DFT results

Compound; Method; Remark; Reaction energy (each species adsorbed separately) [eV]
cleavage of a bond to H in BH2N(C(CH3)(NCH3))(CH3)* forming BHN(C(CH3)(NCH3))(CH3)* and H* on ruthenium (10-15); RPBE//rev-vdW-DF2; "not checked against measurements; a bond is so stretched that an adsorbate may be little more than its pieces"; -0.77